| Crystal | Space group | Functional | Result |
|---|---|---|---|
| CsRh28Te4 | P4/mmm, #123 | r2SCAN+rVV10 | computed electronic band gap 0.00 eV |
| CaZnGe2N4 | I-4, #82 | DFT-r2SCAN | calculated density 5.10 g/cm³; ΔE vs. competing phases 78 meV per atom; E_coh per atom 4.28 eV atom⁻¹ |
| NiCoTaTe2 | Pnma, #62 | r2SCAN+rVV10 | magnetic moment 0.00 μB/atom |
| Sr16Hf7TeO32 | P1, #1 | PBE0 | magnetic moment 0.00 μB/atom |